Computed values

FeCo6Ga3 (P21/m, No. 11), uniaxial [100] strain of -3% by DFT-r2SCAN → magnetic moment per atom 1.1 μB/atom
Pd5Zn3 (Cmmm, No. 65) by LAK → density of states within about 0.2 eV of the Fermi energy 0.285 states/eV per atom